compound; case; theory; remark; surface excess energy per unit area, averaged over both sides and referenced to the equally strained crystal [J m⁻²]; E − E_bulk(monoclinic P21/c, unstrained) [meV per cation]; vacuum level on the side the polarization points toward minus that on the opposite side [eV]
Pca2_1 ZrO2 (001) slab in vacuum (6 cation layers); polar axis c, at +1.5% biaxial strain, bare, faces named by its polarization as cut; HSE06 on r2SCAN+rVV10 geometries; "not checked against measurements; the film left that phase as it relaxed, and what it became depends on the search"; 1.333; 467.9; -0.01